Q: What does GGA-PBEsol give for the In_Sn defect in Heusler DyPd2Sn (1/8 substitution) (remark: doubtful: the cells may be in different spin or electronic states, so their differences needn't come from the stated change)?
A: The electronic DOS in a window of about ±0.4 eV centered on the Fermi energy is 1.638 states/eV per atom, the spin polarization around the Fermi energy is -69.85 % and the net μ_spin per cell is 38.52 μB.

Task: estimate the MACE-MPA-0 (machine-learned potential) result for the V_Ge[0] defect in Y3GeC (Cmcm) (30-site supercell, all Δμ = 0 relative to the elemental phases).
Answer: energy of formation 2.59 eV

Q: What does HSE06 hybrid DFT give for the (11-20) facet of ordered Hf0.5Zr0.5As0.5P0.5 (P-3m1) (film 9.2 angstroms in thickness) (remark: doubtful: it includes the strain energy of another functional's geometry)?
A: The surface energy σ is 1.78 J m⁻².

Task: estimate the GGA-PBEsol result for the (10-10) surface of Mg3PtPd2Ga3 (P-62m) (6.0 Å film).
Answer: calculated band gap 0.00 eV

Task: estimate the r2SCAN meta-GGA result for Ba2CuGa7 (P4mm) (remark: doubtful).
Answer: electronic DOS in a window of about ±0.4 eV centered on the Fermi energy 0.331 states/eV per atom

Q: What does HSE12s+SOC give for the (100) facet of LuCuO3 (Pnma) (film 12.2 angstroms in thickness)?
A: The calculated band gap is 2.09 eV.

Q: What does r2SCAN meta-GGA give for the (10-10) facet of Pd6Ge2As (P-62m) (film 5.9 angstroms in thickness)?
A: The workfunction is 4.58 eV.

Q: What does HISS give for Hf substituting for Nb in Nb2GaC MAX phase (P63/mmc) (1 in 16)?
A: The electronic DOS in a window of about ±0.4 eV centered on the Fermi energy is 0.303 states/eV per atom.

Task: estimate the HSE06 hybrid DFT result for the V_Si[0] defect (next to 2 Si and 8 W) in W9NiSi6 (C2) (32-site supercell, all Δμ = 0 relative to the elemental phases) (remark: doubtful: it includes the strain energy of another functional's geometry).
Answer: energy of formation 1.73 eV

Task: estimate the r2SCAN+rVV10 result for the Bi_Pb defect in zero-dimensional perovskite tetracesium lead hexabromide (R-3c) (1/4 substitution) (remark: doubtful: it includes the strain energy of another functional's geometry).
Answer: ΔE_sub 2.47 eV

Q: What does r2SCAN+D3(BJ) give for ZnGeS3 (R-3)?
A: The E_form is -0.50 eV/atom.

Q: What does HSE06 hybrid DFT give for the (010) surface of Pd4CuIn (C2/m) (7.6 Å film) (remark: doubtful)?
A: The electronic DOS in a window of about ±0.2 eV centered on the Fermi energy is 0.322 states/eV per atom.

Task: estimate the DFT-LDA result for the Se_S defect (next to 3 Ba, 2 Ca and 1 Sr) in ordered Ba0.5Sr0.25Ca0.25S (P2/m) (6.25% Se-doped).
Answer: calculated largest Eg near the Fermi energy 2.054 eV and calculated energy of the lowest unoccupied state relative to the highest occupied state 2.054 eV

Task: estimate the vdW-DF-cx result for Si substituting for Ga (site 2 of 7) in InGa7As8 (Pm) (1 in 14).
Answer: calculated energy of the lowest unoccupied state relative to the highest occupied state 0.000 eV

Q: What does HISS give for the (110) surface of Cu5Al4 (I4/mmm) (5.6 Å film) (remark: doubtful)?
A: The electronic DOS in a window of about ±0.2 eV centered on the Fermi energy is 0.270 states/eV per atom.

Task: estimate the OFR2 result for AgCuAuI4 (C2).
Answer: electronic DOS in a window of about ±0.4 eV centered on the Fermi energy 0.752 states/eV per atom